DFT results

| Compound | Symmetry | System | Method | Remark | Result |
|---|---|---|---|---|---|
| AgCNS | Pnnm | substitutional selenium on the nitrogen site, x_Se = 25% | PBEsol+SOC | - | total spin moment per cell 1 μ_B; maximum site-projected spin moment 0.322 μ_B; maximum absolute site-resolved orbital moment m_orb 0.003 μ_B |
| ZnCd7S5Se3 | P3m1 | neutral cadmium vacancy defect (site 3 of 7), periodic cell with 48 atoms | r2SCAN+rVV10 | doubtful: the moment doesn't fit the electron count, so bands are partly filled on this k-mesh | total spin moment per cell 0.812 μ_B; maximum site-projected spin moment 0.150 μ_B |
| Al4PtFe3 | P4/mmm | neutral iron vacancy defect (site 1 of 3), periodic cell with 32 atoms | v2-sregTM | doubtful | total spin moment per cell 4.415 μ_B |
| La2Cl5At | Pm | neutral chlorine vacancy defect (site 1 of 5), periodic cell with 32 atoms | r2SCAN+rVV10 | - | total spin moment per cell 1 μ_B; maximum site-projected spin moment 0.152 μ_B |
| M'-type TaYO4 | - | substitutional tin on the yttrium site, substituted fraction x = 1/4 | LDA | doubtful | total spin moment per cell 0.263 μ_B; maximum site-projected spin moment 0.091 μ_B |
| K2FeGeTe4 | I-42m | neutral K vacancy, 32-atom cell | sX-LDA | doubtful: the run may have ended in a false, metastable or unconverged electronic or spin state | total spin moment per cell 19 μ_B; maximum site-projected spin moment 4.283 μ_B |
| Al3Fe4V | P4/mmm | substitutional indium on the aluminum site (site 2 of 2), substituted fraction x = 1/12 | PBEsol | doubtful | total spin moment per cell 5.574 μ_B |
| RbMnVBr6 | P312 | neutral V interstitial, 27-atom cell | HSE03 | - | total spin moment per cell 26 μ_B; maximum site-projected spin moment 4.630 μ_B |
| wurtzite-stannite CdCu2SiS4 | - | substitutional manganese on the silicon site, substituted fraction x = 1/4 | LDA | - | total spin moment per cell 3 μ_B; maximum site-projected spin moment 3.086 μ_B |
| wolframite-type MoNiO4 | - | substitutional gold on the nickel site, substituted fraction x = 1/4 | r2SCAN+rVV10 | not the ground state | total spin moment per cell 6.942 μ_B; maximum site-projected spin moment 1.658 μ_B |
| Cr2CaSrO8 | I-4m2 | neutral interstitial fluorine, periodic cell with 36 atoms | PBEsol | - | total spin moment per cell 1 μ_B; maximum site-projected spin moment 0.404 μ_B |
| β1-ThK2F6 | - | substitutional oxygen on the fluorine site (10-fold site), x_O = 5.56% | r2SCAN | - | total spin moment per cell 1 μ_B; maximum site-projected spin moment 0.899 μ_B |
| Ti2ScLiO6 | R3 | substitutional bismuth on the titanium site (6-fold site), substituted fraction x = 1/8 | r2SCAN | - | total spin moment per cell 1 μ_B; maximum site-projected spin moment 0.150 μ_B |
| Co3ZrSc2 | P4/mmm | substitutional tantalum on the scandium site, substituted fraction x = 1/8 | r2SCAN+rVV10 | doubtful | total spin moment per cell 7.138 μ_B |
| InScO3 | R3 | substitutional hydrogen on the oxygen site (site 2 of 2), substituted fraction x = 1/24 | LDA | - | total spin moment per cell 1 μ_B; maximum site-projected spin moment 0.345 μ_B |
| W2CuCaO8 | P-1 | neutral copper on the tungsten site, periodic cell with 36 atoms | vdW-DF-C09 | - | total spin moment per cell 2 μ_B; maximum site-projected spin moment 0.797 μ_B |
| TlMgF3 fluoroperovskite | - | neutral thallium vacancy defect, periodic cell with 40 atoms | r2SCAN | doubtful | total spin moment per cell 0.420 μ_B; maximum site-projected spin moment 0.062 μ_B |
| Zn3S2Te | Cc | substitutional arsenic on the sulfur site (site 1 of 2), substituted fraction x = 1/12 | PBEsol | doubtful: the moment doesn't fit the electron count, so bands are partly filled on this k-mesh | total spin moment per cell 0.777 μ_B; maximum site-projected spin moment 0.124 μ_B |
| Zn4CdMgO6 | P3 | neutral zinc vacancy defect (site 2 of 2), periodic cell with 36 atoms | r2SCAN+D4 | - | total spin moment per cell 2 μ_B; maximum site-projected spin moment 0.325 μ_B |
| CuPN2 | I-42d | substitutional iron on the phosphorus site, substituted fraction x = 1/8 | r2SCAN | - | total spin moment per cell 3 μ_B; maximum site-projected spin moment 3.340 μ_B |
| MnZn2WO6 | R3 | neutral F interstitial, 40-atom cell | MS1 | not the ground state | total spin moment per cell 19 μ_B; maximum site-projected spin moment 4.516 μ_B |
| SiS2 | P21/c | substitutional vanadium on the silicon site, substituted fraction x = 1/12 | LDA | - | total spin moment per cell 1 μ_B; maximum site-projected spin moment 0.943 μ_B |
| C40 CrSi2 | P6222 | Cd substituting for Si, 1 in 18 | PBEsol | doubtful | total spin moment per cell 0.362 μ_B; maximum site-projected spin moment 0.049 μ_B |
| La3BiO7 | Cmcm | Ba substituting for La (7-fold site), 1 in 12 | r2SCAN+D3(BJ) | - | total spin moment per cell 1 μ_B; maximum site-projected spin moment 0.774 μ_B |
| K4Na2AsBi | P-6m2 | Te substituting for As, 1 in 4 | SOGGA | doubtful | total spin moment per cell 0.236 μ_B; maximum site-projected spin moment 0.007 μ_B |
| SiO2 | P6322 | substitutional beryllium on the silicon site, substituted fraction x = 1/12 | HSE06 | - | total spin moment per cell 2 μ_B |
| Sc2SSe2 | Immm | substitutional arsenic on the selenium site, x_As = 10% | LDA | doubtful: the moment doesn't fit the electron count, so bands are partly filled on this k-mesh | total spin moment per cell 0.737 μ_B; maximum site-projected spin moment 0.370 μ_B |
| LuYLa2O6 | P21/c | substitutional europium on the lanthanum site, substituted fraction x = 1/8 | PBEsol | - | total spin moment per cell 6 μ_B; maximum site-projected spin moment 6.067 μ_B |
| NbSc2LiO6 | R3 | substitutional tungsten on the niobium site, substituted fraction x = 1/4 | r2SCAN+D3(BJ)-ATM | - | total spin moment per cell 1 μ_B |
| Zn2Si2As3Sb | C2 | substitutional germanium on the antimony site, substituted fraction x = 1/4 | TASK | doubtful | total spin moment per cell 0.336 μ_B; maximum site-projected spin moment 0.095 μ_B |
| Al4In2N5As | P3m1 | substitutional erbium on the indium site (site 2 of 2), substituted fraction x = 1/8 | HSE06 | doubtful | total spin moment per cell 3 μ_B |
| NaGeSbO5 | C2/c | Ga substituting for Ge, 1 in 6 | r2SCAN | - | total spin moment per cell 1 μ_B; maximum site-projected spin moment 0.234 μ_B |